According to PBEsol, a (20-21) slab of Hf5Ir3B in P63/mcm, #193 has a surface energy σ of 2.19 J/m².

At the r²SCAN level, a (21-30) slab of LuY2Ga3O9 in P63cm, #185 shows a surface energy σ of 1.02 J/m².

At the r²SCAN+rVV10 level, a (001) slab of (NH4)2K10LiZn6RhF28 in P1, #1 shows a surface energy σ of 0.27 J/m².

At the r²SCAN+rVV10 level, a (102) slab of Cs6Ta5ReOCl2F32 in P1, #1 (remark: perhaps lowered by a distortion) shows a surface energy σ of 0.18 J/m².

At the r²SCAN level, the (10-14) surface of Co4Cr2O9 in P-3c1 shows a surface energy σ of 1.78 J/m².

According to r²SCAN, the (111) surface of NaBi2TaO6 in Pa-3 (remark: perhaps lowered by a distortion) has a surface energy σ of 0.76 J/m².

According to r²SCAN+rVV10, a (111) slab of LiScAl2 in Fm-3m, #225 has a surface energy σ of 1.41 J/m².

At the r²SCAN level, a (111) slab of In9O8 in Fm-3m, #225 shows a surface energy σ of 0.53 J/m².